1. BaHf₂N₃(0 1 0) [Cmcm]: r2SCAN work function 2.3 eV
2. ScNb2Os4Al [P4/mmm], (312) surface: r2SCAN work function 3.9 eV
3. BiSe₂(022̄1) [P3̄m1]: r2SCAN+rVV10 work function 4.7 eV
4. La₂Pt(0 0 1) [Pnma]: r2SCAN work function 2.5 eV
5. Ti3Mo2Tc2 [R-3m], (10-10) surface: r2SCAN work function 3.9 eV
6. WPt₄(1 2 1) [I4/m]: r2SCAN work function 5.4 eV
7. Ti₅Fe₂Ru₈Sn₂Si₃(112̄0) [R3̄m]: r2SCAN+rVV10 work function 4.5 eV
8. Mg12Cu2Zn7 [P-3], (2-1-11) surface: r2SCAN work function 3.9 eV
9. hexagonal close-packed Ti(202̄3): r2SCAN work function 3.7 eV; vs experimental value: Ti (P63/mmc): work function = 4.3 eV
10. Nb2O3 [R-3c], (0001) surface: r2SCAN work function 3.6 eV
11. Co2NiGe3 [Cmmm], (131) surface: r2SCAN work function 4.8 eV
12. SrRuGe3 [I4mm], (100) surface: r2SCAN work function 3.8 eV
13. Ni3InN [Pm-3m], (310) surface, no spin: r2SCAN+rVV10 work function 4.7 eV
14. Mg₂GeTe₄(1 0 0) [Fd3̄m]: r2SCAN+rVV10 work function 5.2 eV
15. Ta₃Au₂C₂(0001) [R3̄m]: r2SCAN work function 4.4 eV
16. Au₂Ti₄N₃(0001) [P3̄m1]: r2SCAN work function 4.3 eV
17. FeSi(1 1 1) [Pnma]: r2SCAN work function 4.5 eV
18. Mn3Co2As5 [R-3m], (01-12) surface: r2SCAN work function 4.8 eV
19. Mg₅Ag₉(1 0 0) [Pmma]: r2SCAN work function 4.2 eV
20. Al₂Ti₈N₇(0001) [R3̄m]: r2SCAN work function 4.0 eV
21. FeNiP(1 1 1) [P4/nmm]: r2SCAN work function 4.8 eV
22. Ti4SiN3 [P63/mmc], (10-10) surface: r2SCAN work function 3.2 eV
23. Ta₅Ge₃(2 1 1) [I4/mcm]: r2SCAN work function 4.3 eV
24. Hf₄N(011̄3) [P3̄m1]: r2SCAN work function 3.7 eV
25. NiIr₃(112̄0) [P6₃/mmc]: r2SCAN work function 5.1 eV
26. Ca₅Au₂Tl₄(7 1 0) [Pbam]: r2SCAN work function 3.5 eV
27. Mg2Ni3Pt [P63/mmc], (10-10) surface: r2SCAN work function 3.6 eV
28. RbPt3In5Ga [Pmmn], (001) surface: r2SCAN work function 1.6 eV
29. SbTeSe4 [P2/m], (001) surface: r2SCAN+D4 work function 5.4 eV
30. NbPd3 [Pmmn], (001) surface: r2SCAN work function 4.8 eV
31. TiSi(2 0 1) [P2₁3]: r2SCAN work function 4.4 eV
32. In₂CrTe₄(0001) [P3̄m1]: r2SCAN+rVV10 work function 3.9 eV